Crystal & Theory & Remark & Result \\
\hline
Pt(111)/CaO(110) stack & r²SCAN+rVV10 with HSE06 band edges & - & n-type Schottky barrier 2.82 eV \\
P63/mmc Zr3Al3C5(0001) on P-4m2 InGaAs2(112) [zincblende (110)] & r²SCAN+rVV10 with HSE06 band edges & this method failed a lab check: a barrier's change between two metals on one substrate & n-type Schottky barrier 0.41 eV; p-type Schottky barrier 0.14 eV \\
TiN(001) on HfO2(−111) (baddeleyite structure) & r²SCAN+rVV10 & - & separation between the metal and substrate slabs 1.82 Å \\
Pd2Ga deposited on Ga2AsP(001) & r²SCAN with HSE06 band edges & this method failed its lab check & n-type Schottky barrier 1.24 eV; p-type Schottky barrier 0.57 eV \\